Computed values

LaY7 (Fm-3m) by DFT (r2SCAN) -> average volume per atom 34.0 Å^3/atom